Calculated properties

| Formula | Case | Method | Length of the In–O bond to the leaving group [Å] | new-bond length d(In–F) [Å] | ∠(new bond, bond to LG) [degrees] |
|---|---|---|---|---|---|
| second intermediate in the aqueous cleavage of the In-O bond of the In2O3 model cluster In(OH)2(H2O)-OIn(OH)2(H2O) by HF in the presence of H3O⁺ | 3 further explicit waters, etchant at 1 mol/L, its parts already together, a path on which the metal first binds the new group; at this point: with the bond whole and a new group other than water on the metal | B3LYP-D4/C-PCM | 2.437 | 2.076 | 172 |